Computed values

LiRbGeF6 [No. 149] ((11-20) plane strained biaxially by +3%, remaining dimensions unchanged) was studied in DFT-HSE06, where its ⟨dNN⟩ equals 1.957 Å, its smallest first-neighbour distance of lithium equals 2.059 Å and its distance from Li to its farthest first-shell neighbor equals 2.111 Å. Within r²SCAN+rVV10, MgZn2Cl6 [C2/m] (-2.25% biaxial strain in the (001) plane, other dimensions held) is found to have a ⟨dNN⟩ of 2.444 Å, a smallest first-neighbour distance of zinc of 2.438 Å and a distance from Zn to its farthest first-shell neighbor of 2.450 Å.